Q: What does r2SCAN on HSE06 geometries give for Ni on Hf's site in monoclinic HfO2 in P21/c (charge +2, spin 1, about C1 symmetry, nucleus: Hf with 7 O at 2.02 to 2.33 Å, 2.33 Å from the atom with the most spin) (remark: hardly checked against measurements for such a metal; a lower, rearranged state exists; the isotropic part lacks core polarization)?
A: The ¹⁷⁷Hf isotropic hyperfine parameter a_iso is -13.7 MHz and the axial part (A∥ − A_iso)/2 of the ¹⁷⁷Hf hyperfine tensor is 0.50 MHz.